Mg7Sb in Fm-3m | DFT (r2SCAN) | compression modulus: 44 GPa
Sn4OS3 in Pmn21 | r2SCAN+rVV10 | compression modulus: 25 GPa
ZnCoGe2O6 in P-1 | r2SCAN+U | compression modulus: 109 GPa
Ta3Cr8Al in P3m1 | DFT (r2SCAN) | compression modulus: 244 GPa
Nb2Al3 in Fdd2 | DFT (r2SCAN) | compression modulus: 149 GPa
Sr2Sb2S5 in P21/c | r2SCAN+rVV10 | compression modulus: 31 GPa
Mn2Co3Al in Cmmm | DFT (r2SCAN) | compression modulus: 197 GPa
Hf4GaC2As in P-6m2 | DFT (r2SCAN) | compression modulus: 161 GPa
Ca4Mg3Zn2 in C2/m | DFT (r2SCAN) | compression modulus: 25 GPa
Mg6PtAu2 in P-62m | DFT (r2SCAN) | compression modulus: 74 GPa
Hf2WAu in P4/mmm | DFT (r2SCAN) | compression modulus: 165 GPa
Zn3Mn9O16 in P-4m2 | r2SCAN+U | compression modulus: 153 GPa
La8As3SeS4 in R-3m | r2SCAN+rVV10 | compression modulus: 79 GPa
BiMg2HfO6 in R3 | DFT (r2SCAN) | compression modulus: 140 GPa
AgSbS3 in R-3 | r2SCAN+rVV10 | compression modulus: 46 GPa
Mg2MnSbO6 in P21/m | r2SCAN+U | compression modulus: 167 GPa
CaAgSn in P-6m2 | DFT (r2SCAN) | compression modulus: 53 GPa
Zr2SeS3 in C2/m | r2SCAN+rVV10 | compression modulus: 34 GPa
Ti2MnIr2PdAl2 in P-4m2 | DFT (r2SCAN) | compression modulus: 219 GPa
WMo2 in P-3m1 | DFT (r2SCAN) | compression modulus: 289 GPa
Sc3RuAl3Ge2 in P-62m | DFT (r2SCAN) | compression modulus: 112 GPa
Rb2NaTmCl6 in Fm-3m | r2SCAN+rVV10 | compression modulus: 26 GPa
Tb2Mn12P7 in P-6 | DFT (r2SCAN) | compression modulus: 89 GPa
Cu2ZnSnSeS3 in P1 | DFT (r2SCAN) | compression modulus: 74 GPa